Simulation summary

According to r2SCAN+rVV10, a (110) slab of SnIn2CdAs4 (I-42m, no. 121) has a γ_surf of 0.69 J m⁻².
According to r2SCAN+rVV10, FeSnAs (P-3m1) has a cell volume per atom of 19.6 A^3/atom.
At the r2SCAN+U+rVV10 level, CoB4O6F2 (P-3, no. 147) (remark: the magnetic order is undecided) shows a magnetic moment of 0.23 μ_B/atom.
At the r²SCAN level, Ti4B2N (P2_1, no. 4) shows a mass density of 4.76 g cm⁻³, a decomposition energy (negative if stable) of 29 meV/atom, a cohesive energy of 6.24 eV per atom and a D(EF) of 0.52 per eV per atom.